## HfMo4Sb4 [I4/m]
DFT-r2SCAN results
shear modulus μ: 78 GPa
modulus of elasticity: 193 GPa

## NaCl-type BaSe
DFT-r2SCAN results
shear modulus μ: 23 GPa
modulus of elasticity: 57 GPa

## Be2AcYbSi2 [P63/mmc, No. 194]
DFT-r2SCAN results
shear modulus μ: 67 GPa
modulus of elasticity: 154 GPa

## BeCu3PtGd [R3m, No. 160]
DFT-r2SCAN results
shear modulus μ: 37.5 GPa
modulus of elasticity: 103 GPa